DFT results

| crystal | space group | case | functional | remark | result |
|---|---|---|---|---|---|
| VNi3 | P63/mmc | - | r²SCAN | - | mean density of states in a window of roughly ±0.2 eV centred on EF 0.814 states/eV per atom |
| Y3Sc7(010) | C2/m, No. 12 | d_slab = 7.0 Å | r²SCAN | - | mean density of states in a window of roughly ±0.2 eV centred on EF 2.186 states/eV per atom |
| AuZn5(100) | P21/m, No. 11 | d_slab = 7.7 Å | HSE06 | - | mean density of states in a window of roughly ±0.2 eV centred on EF 0.307 states/eV per atom |
| AuCuSn3(110) | P-1, No. 2 | d_slab = 7.6 Å | HSEsol | - | mean density of states in a window of roughly ±0.2 eV centred on EF 0.297 states/eV per atom |
| Ru2Co3Ni(11-20) | P3m1, No. 156 | d_slab = 6.5 Å | r²SCAN | - | mean density of states in a window of roughly ±0.2 eV centred on EF 0.931 states/eV per atom; spin polarisation in the vicinity of the Fermi level -34.55 %; highest spin moment of any atom 2.076 Bohr magnetons |
| ScAgAs2 | P4/nmm | - | OFR2 | - | mean density of states in a window of roughly ±0.2 eV centred on EF 0.306 states/eV per atom |
| ZrPdIn2 | - | (001) slab, ca. 10 Å thick, in the ordered crystal's own setting, outermost In sites occupied by Al | HSE06 | - | mean density of states in a window of roughly ±0.2 eV centred on EF 0.399 states/eV per atom |
| Au8Al | I4/mmm, No. 139 | - | HSEsol | - | mean density of states in a window of roughly ±0.2 eV centred on EF 0.254 states/eV per atom |
| W4AlSe8(001) | F-43m, No. 216 | d_slab = 10.1 Å | GGA-PBEsol | - | mean density of states in a window of roughly ±0.2 eV centred on EF 0.367 states/eV per atom |
| Cu2In2Sb | C2/m | (010) surface, 11.5 Å film | HSE06 | - | mean density of states in a window of roughly ±0.2 eV centred on EF 0.283 states/eV per atom |
| Mn2ZnO6 | P-31m | - | vdW-DF-cx | - | mean density of states in a window of roughly ±0.2 eV centred on EF 0.389 states/eV per atom; spin polarisation in the vicinity of the Fermi level 100 %; highest spin moment of any atom 2.027 Bohr magnetons |
| CaLaNiCu(110) | Amm2, No. 38 | d_slab = 5.7 Å | HSE06 | - | mean density of states in a window of roughly ±0.2 eV centred on EF 0.552 states/eV per atom |
| CrAl2 | - | (001) film, about 12 Å thick, with Ga for the outermost Al | r²SCAN | - | mean density of states in a window of roughly ±0.2 eV centred on EF 0.435 states/eV per atom; spin polarisation in the vicinity of the Fermi level -5.08 %; highest spin moment of any atom 3.616 Bohr magnetons |
| Sr2PdAl(11-20) | R3m, No. 160 | d_slab = 17.4 Å | r²SCAN+SOC | - | mean density of states in a window of roughly ±0.2 eV centred on EF 0.761 states/eV per atom |
| Au6CuIn2(001) | P42/mnm, No. 136 | d_slab = 4.0 Å | optB88-vdW | doubtful | mean density of states in a window of roughly ±0.2 eV centred on EF 0.456 states/eV per atom |
| Hf3RhPd2Al3 | - | (10-10) film, about 12 Å thick (on the ordered crystal's own axes), with Pt for the outermost Pd | HSE06 | - | mean density of states in a window of roughly ±0.2 eV centred on EF 0.491 states/eV per atom |
| Ge3C | R-3m | - | r²SCAN+D3(BJ)-ATM | - | mean density of states in a window of roughly ±0.2 eV centred on EF 0.069 states/eV per atom |
| Fe4Pt5Ni(110) | P4/mmm, No. 123 | d_slab = 7.6 Å | GGA-PBEsol | - | mean density of states in a window of roughly ±0.2 eV centred on EF 1.194 states/eV per atom; spin polarisation in the vicinity of the Fermi level -48.95 %; highest spin moment of any atom 3.157 Bohr magnetons |
| Ti5Ru6As(001) | Immm, No. 71 | d_slab = 6.4 Å | HSE06 | - | mean density of states in a window of roughly ±0.2 eV centred on EF 0.525 states/eV per atom |
| Mn2Fe4Ni | R-3m | - | GGA-PBEsol | - | mean density of states in a window of roughly ±0.2 eV centred on EF 1.516 states/eV per atom; shear modulus (VRH average) 161.4 GPa; VRH Young's modulus 411.0 GPa; elastic stiffness c11 572.9 GPa; elastic stiffness c12 201.5 GPa; elastic stiffness c13 137.9 GPa |
| PuCl3(0001) | P63/m, No. 176 | d_slab = 4.2 Å | r²SCAN | doubtful | mean density of states in a window of roughly ±0.2 eV centred on EF 1.207 states/eV per atom; spin polarisation in the vicinity of the Fermi level 100 % |
| Zr2SSeTe2 | Pm, No. 6 | 2D slab, layer number N = 1 | N12 | - | mean density of states in a window of roughly ±0.2 eV centred on EF 0.205 states/eV per atom |
| Ti5Co6Cu(001) | Immm, No. 71 | d_slab = 12.1 Å | HSE06 | - | mean density of states in a window of roughly ±0.2 eV centred on EF 0.501 states/eV per atom |
| HfIrCuAl | F-43m | (110) surface, 6.6 Å film | r²SCAN | doubtful | mean density of states in a window of roughly ±0.2 eV centred on EF 0.521 states/eV per atom |